Calculated properties

We ran LDA on Be2Zn2Te3S (space group Pm) (remark: doubtful: it includes the strain energy of another functional's geometry) and found that its energy relative to the composition-weighted average of BeZnTe2 and BeZnS2 in their Pmn21 forms is 56.47 meV per atom.